Calculated properties

formula & space group & system & experiment & theory & remark & result \\
\hline
intermetallic PtPb & No. 194 & - & a = 4.25, c = 5.46 Å (NiAs type (B8)) & PBEsol & - & lattice constant a 4.298 Å; lattice constant c 5.478 Å \\
amorphous indium gallium oxide with an atomic In:Ga ratio of 1:2 & - & O atom (bonded to 2 In and 1 Ga; 2.98 Å from the defect) at interstitial H (charge +1; as a hydroxyl; nearest metals Ga at 2.5 Å, In at 2.6 Å, In at 2.6 Å, In at 2.9 Å and In at 2.9 Å) & - & r2SCAN & such values missed their lab check; a learned potential made the glass; includes a lasting rearrangement of the glass & quadrupole coupling C_Q of ¹⁷O 6.04 MHz; field-gradient asymmetry η 0.71 \\
the gas-phase reaction SbHCl2 → SbCl2 + H & - & - & - & PBE0-D3(BJ) & - & Sb-H distance to the leaving ligand in the reactant 1.717 Å; total Wiberg-Mayer bond order to the leaving ligand 0.94; relaxed force constant of the bond that breaks 220 N/m; Bader charge on the leaving ligand in the reactant -0.32 e; electronic dissociation energy to unrelaxed fragments 262 kJ/mol \\
intermetallic HfAl & No. 63 & Hf on Al's site paired with one Al vacancy & - & PBEsol & the same calculation in r2SCAN missed its lab check on diffusion in compounds & effective formation energy (stoichiometric crystal at 300 °C) 3.11 eV \\
rhodium silicide (RhSi) & No. 62 & free-standing 0.58 nm diameter [010] nanowire, 6 atoms per repeat, as Rh3Si3 & - & RPBE on rescaled r2SCAN geometries & not checked against measurements & excess energy over the bulk crystal (0 K) 0.982 eV/atom; excess energy per nominal surface area (0 K) 1.64 J/m² \\
HfZrO4 & P-1 & Pb on Zr's site, an ordered alloy, with the pure elements as reservoirs & - & r2SCAN with HSE06 band edges & not checked against measurements & formation energy with Fermi level in mid gap 8.79 eV; most stable charge with Fermi level in mid gap 0.00 e \\
Ag adatom on Ir(111) & - & - & - & PBEsol & the same calculation in r2SCAN+rVV10 missed its lab check on metal adatoms & adsorption energy from the free atom (negative if bound) -2.863 eV \\
the gas-phase dissociative electron attachment e⁻ + Htfac → tfac + H⁻ & - & parent molecule: trifluoroacetylacetone (enol), tfac: the neutral radical of the trifluoroacetylacetonato ligand & - & ωB97M-V//ωB97X-D3(BJ) & not checked against measurements & thermochemical threshold energy at 0 K 3.30 eV \\